First-principles data

We ran rev-vdW-DF2 on W3Se2Te4 in P3m1 (+1.6% uniaxial strain along [1-100], other dimensions held) and found that its mean electron mass is 0.45 m_e.
When NaLi2Rh3Se6 in R-3, No. 148 (keeping the NaLi2Rh3S6 lattice) is calculated with DFT (PBEsol), the mean electron mass is 0.47 m_e.
We ran DFT (PBEsol) on ordered Ba0.25Sr0.75Se0.25Te0.75 in Amm2, No. 38 (ε_biax = +2% in the (010) plane, all other strains zero) (remark: doubtful) and found that its mean electron mass is 0.37 m_e.
When PbBiAsO5 in P-1, No. 2 is calculated with HSE06 hybrid DFT, the mean electron mass is 0.64 m_e.
We ran r2SCAN+rVV10 on BaAl2ZrO6 in P21/c, No. 14 (remark: doubtful) and found that its mean electron mass is 0.94 m_e.
We ran DFT (PBEsol) on In2WO6 in C2/m, No. 12 (keeping the Bi2WO6 lattice) and found that its mean electron mass is 0.23 m_e.
We ran r2SCAN meta-GGA on BaYLiS3 in P21/m, No. 11 and found that its mean electron mass is 0.48 m_e.
We ran HSE06 hybrid DFT on RbNaAg2Se2 in C2/m and found that its mean electron mass is 0.46 m_e.
When Mg2CdSe2Te in Cmc21, No. 36 is calculated with DFT (PBEsol), the mean electron mass is 0.15 m_e.
When SrPbH2O2ClBr in P3m1 (+1.6% uniaxial strain along [11-20], other dimensions held) is calculated with DFT-LDA, the mean electron mass is 0.45 m_e.
When C4H7BrINS2 in Cc is calculated with DFT (PBEsol), the mean electron mass is 4.30 m_e.
We ran PBEsol+D3(BJ) on CdBi2S4 in R-3m, No. 166 (uniaxial strain ∥ [1-100]: -1.5%) and found that its mean electron mass is 0.17 m_e.